We ran HISS + one-dimensional multiphonon theory with HSE06 coupling on substitutional Ir on the Hf site (IrHf) in monoclinic hafnium dioxide (total magnetic moment 0 μB for q = +1 and 1 μB for q = 0) (remark: the spin is unsure; a lower electronic state was found; the host also self-traps holes; such values missed their lab check badly, and real capture can be far faster) and found that its direct non-radiative multiphonon capture cross-section for holes at room temperature, defect initially in charge state 0 is 1.3e-16 cm².

When Cr solute substituting for Rh at the 60° dislocation with Burgers vector 1/2⟨110⟩ in metallic rhodium [Fm3̄m, no. 225] (dislocation with b = 1/2⟨110⟩ lying along ⟨110⟩ in the (111) slip plane, defect–image distance 8.0 Å along the line) is calculated with DFT-PBEsol, the bulk value of the shortest Cr bond length is 2.63 Å, the Lowdin charge of Cr, bulk is 0.39 e and the Hirshfeld moment on the Cr atom in the bulk crystal is 0.69 μ_B.

We ran rev-vdW-DF2 on Al(CH3CH(CH2)CH3)2(dmap) adsorbed on Al/Ni-terminated NiAl(110) (dmap: 1-dimethylamino-2-propoxide) and found that its d_Al–O of the adsorbed species is 1.91 Å, its d_C–O of the adsorbed species is 1.45 Å and its r_max(C–N), adsorbate-internal bonds is 1.49 Å.

We ran DFT-r2SCAN on an O atom (of a hydroxyl; neighbours Zn at 1.96 Å (which has 5 O), Zn at 2.05 Å (4 O), In at 2.25 Å (5 O); H at 0.976 Å; 0.98 Å from the defect) at interstitial H (charge +1; as a hydroxyl; nearest metals Zn at 2.3 Å, Zn at 2.5 Å, In at 2.7 Å, Zn at 2.7 Å and In at 2.9 Å) in amorphous InZnO_x (In/Zn = 1/1) (remark: such values missed their lab check; a learned potential made the glass; includes a lasting rearrangement of the glass) and found that its nuclear quadrupole coupling constant C_Q of ¹⁷O is -5.54 MHz and its η_Q is 0.47.

We ran r2SCAN+rVV10 on BuNH2 adsorbed on bare Mo(110) (intact molecule, surface coverage 0.89 nm^-2) and found that its shortest N-Mo bond length between adsorbate and surface is 2.31 Å, its largest adsorption-induced change in C-N bond length is 0.022 Å, its largest change in C-C bond length on adsorption is -0.014 Å and its largest adsorption-induced change in C-H bond length is 0.014 Å.

When P21/c ZrO₂ co-doped with 3.12% Y on the cation sublattice and 1.56% F on the anion sublattice (cell and ions relaxed to zero stress, single Zr₃₁YO₆₃F SQS cell) is calculated with DFT-PBEsol (remark: not checked against measurements), the average high-frequency dielectric constant ε_∞ is 5.24.

When an O atom (bonded to 3 In and 1 Ga; 2.96 Å from the defect) at interstitial H (charge -1; as a hydroxyl; nearest metals Ga at 2.5 Å, In at 2.5 Å, Ga at 2.6 Å, Ga at 3.0 Å and Ga at 3.0 Å) in amorphous 2:3:1 indium-gallium-zinc oxide is calculated with DFT-r2SCAN (remark: not checked against measurements; a learned potential made the glass; it may ionize in a larger cell; metals trap two of the electrons, and in HSE06 such forms are almost never as stable as charge +1; without the cell's charged background, about 0.2 eV higher per unit of positive charge; with the core hole its sign may differ), the initial-state O 1s core-level shift (CLS) from the mean O binding energy in the defect-free film is 0.29 eV and the O 1s binding energy shift without final-state effects, relative to the same atom in the absence of the defect is -0.02 eV.

We ran r2SCAN+rVV10 on the reaction O-H* + SiH3(NiPr2) → O-SiH2(NiPr2)* + H2 (SiH3(NiPr2) = (diisopropylamino)silane) on amorphous SiO2 with 4.1 OH per nm² (1.45 nm² cell) (remark: not checked against measurements; one patch of a glass that a learned potential made; the slab has a lower form) and found that its energy of the separated products relative to the separated reactants is -1.54 eV and its ΔE, separated reactants → separated products, annealed surface is -1.64 eV.

When the initial uptake of HfCl4 after the inhibitor trimethylamine (100 Pa; a layer with a one-molecule gap in each cell wherever it stays) on bare W(110) versus amorphous Si₃N₄ with 4.3 NH₂ and 4.3 NH per nm² (precursor pressure at the surface 10 Pa) is calculated with transition-state theory on r2SCAN+rVV10 (no better than guessing on published processes) (remark: this method missed its lab check on sticking probabilities; first steps on ideal surfaces, not a film's selectivity; one patch of a glass that a learned potential made; the limits are for a further step that takes 1 s or no time; the slab has a lower form; this approach missed its lab check on selectivity; uptake on Si3N4 may be too high; uptake on W(110) is rough), the lower bound on the uptake rate on W(110) relative to that on Si₃N₄ at 250 °C, as log10 is -1.2, the lower bound on the uptake rate on W(110) relative to that on Si₃N₄ at 350 °C, as log10 is -3.8, the upper bound on log10 of the uptake-rate ratio, W(110) to Si₃N₄, at 250 °C is 0.0 and the upper bound on log10 of the uptake-rate ratio, W(110) to Si₃N₄, at 350 °C is 0.0.

We ran transition-state theory on HSE06-D3(BJ)//r2SCAN+rVV10 on the reaction O-H* + MoCl5 → O-MoCl4* + HCl at a full inhibitor layer of acetic acid (bound by AcOH + OH* → C2H3O2* + H2O; 5.6 per nm²), less one molecule per cell, on Cu₂O(100) with 5.6 bridging OH/nm² (model of native copper oxide) (in-plane cell area 1.43 nm², pressure of the gas 10 Pa) (remark: not checked against measurements; an unconfirmed saddle; the separated products may be too high; with estimated vibrations) and found that its log10(r_net / s⁻¹) per site at 250 °C, competing reactions neglected is 0.8, its log10(r_net / s⁻¹) per site at 400 °C, competing reactions neglected is 1.2 and its log10(r_net / s⁻¹) per site at 550 °C, competing reactions neglected is 0.9.

When one triplet O2 molecule in a-Al₂SiO₅ (at one cell's bottleneck, in a ring of 4 Al, 2 Si and 6 O atoms, centred 1.46 Å from the nearest atom of the undisturbed glass, closest contact O to O 2.38 Å, at the transition state) is calculated with r2SCAN+rVV10 (remark: a learned potential made the glass; the search can miss sites where the gas takes an electron or reacts), the highest harmonic frequency of the guest (host atoms fixed) is 1450 cm^-1, the 2nd highest harmonic frequency of the guest (host atoms fixed) is 330 cm^-1, the 3rd highest harmonic normal-mode frequency of the gas species with the glass network fixed is 270 cm^-1, the ω_harm of the guest (4th highest mode, fixed host) is 250 cm^-1 and the ω_harm of the guest (5th highest mode, fixed host) is 180 cm^-1.

We ran ωB97M-V/SMD//B3LYP-D4 on the second transition state in the aqueous cleavage of the Si-Si bond of SiH2-SiH2 in the ring SiH2(SiH2)3 (a cluster model of amorphous silicon) by OH⁻ (3 further explicit waters, etchant at 1 mol/L, direct path with no adduct; at this point: H transfer) and found that its IAO-derived charge of the silicon center is 0.84 e and its intrinsic atomic orbital (IAO) charge of the departing silicon is -0.10 e.